First-principles data

Task: estimate the DFT (r2SCAN) result for Ta3HfN4 (Pmmm, no. 47).
Answer: density of states N(E) averaged over approximately EF ± 0.2 eV 0.384 states/eV per atom

Task: estimate the hybrid DFT (HSE06) result for AlAg7 (Fm-3m, no. 225).
Answer: density of states N(E) averaged over approximately EF ± 0.2 eV 0.167 states/eV per atom